DFT (PBE) run on monoclinic InO₇ScSi₂ (C2) finished: conduction-band effective mass = 0.53 m_e
DFT (r2SCAN) run on cubic Mg₄O₈SiSn (F4̄3m), biaxially strained by +1.5% in the (001) plane finished: conduction-band effective mass = 0.35 m_e
DFT (PBEsol) run on KSbS2 (C2/c), +2.25% shear strain between [001] and [010] finished: conduction-band effective mass = 0.45 m_e
DFT (LDA) run on hexagonal barium chloride (BaCl₂) (P6̄2m), -1.5% strain along [112̄0], no Poisson relaxation finished: conduction-band effective mass = 0.56 m_e